## β-Ga2O3 (C2/m), N on O's site, on the O site with 4 Ga neighbours at a mean 2.01 Å, net spin 1 μB at charge 0 and 0 μB at charge -1, in a metastable form at charge 0
HISS + one-dimensional multiphonon theory with HSE06 coupling results
remark: such values missed their lab check badly, and real capture can be far faster
direct NMP electron capture cross section, 300 K, charge state 0: 2.1e-18 cm²

## one Re atom on a perfect, vacancy-free 1H-MoTe₂ ML sheet (freestanding)
rev-vdW-DF2 on r²SCAN+rVV10 geometries results
remark: the same calculation in r2SCAN+rVV10 missed its lab check; a second code binds it more weakly
binding strength at the deepest site, measured from the isolated atom (positive if bound): 5.17 eV
energy of the transition state for crossing the sheet, with the free atom as zero: -1.53 eV

## the gas-phase dissociative electron attachment e⁻ + Ru(CO)4(SMe2) → Ru(CO)4⁻ + Me2S
r²SCAN-D4//ωB97X-D3(BJ) results
remark: not checked against measurements
minimum energy thermochemically required for the reaction at 0 K: -0.95 eV

## gas-phase reaction Zn(C5Me5)2 → Zn(C5Me5) + C5Me5
a collision-limit estimate on ωB97M(2)//PBE0-D3(BJ) results
remark: not checked against measurements
log₁₀ of the upper-bound high-pressure-limit rate coefficient in s⁻¹ at 200 °C: -6.3
log₁₀ of the upper-bound high-pressure-limit rate coefficient in s⁻¹ at 300 °C: -1.6
log₁₀ of the upper-bound high-pressure-limit rate coefficient in s⁻¹ at 400 °C: 1.7

## gas-phase reaction YH3 + H2O → YH2(OH) + H2
PBE0-D3(BJ) results
remark: not checked against measurements; the reactants first form a complex; the barrier from the reactants' complex may be much higher
ΔH^‡ at 298 K for one step, referenced to isolated reactants: -116.2 kJ mol⁻¹
single-step activation entropy from isolated reactants at T = 298 K, p = 1 bar: -133 J/(mol K)

## clean (100) surface of MgO, surface Mg atom (bonded to 5 O, and to C of the adsorbate; level with the adsorbate-free surface's top heavy atom) beside intact adsorbed AlMe3, coverage 0.71 per nm²
PBEsol ΔSCF on r²SCAN+rVV10 geometries results
remark: its lab check passed, but had no case like this; its calibration, in a metal, may not carry over
Mg 2p3/2 XPS binding energy referred to the vacuum level of the surface before adsorption and calibrated to a single measured peak: 53.65 eV

## rock-salt TaC (Fm-3m), interstitial B, in the lowest form on its migration path
r2SCAN meta-GGA results
remark: a rival form or path lies close; not checked against measurements
lowest principal value of the force dipole tensor (positive when it dilates the crystal): 10.6 eV
intermediate principal elastic dipole component (sign convention: positive = expansive): 10.6 eV
P1 (elastic dipole principal values ordered P1 ≥ P2 ≥ P3, positive for dilatation of the crystal): 26.5 eV

## CHCHCHCHCO on Rh(111)
rev-vdW-DF2 results
net atoms-in-molecules (AIM) charge of the adsorbate: -0.59 e
Δφ on adsorption at 1.01 nm² per adsorbate: -0.61 eV
harmonic ν_max of the adsorbate: 3063 cm-1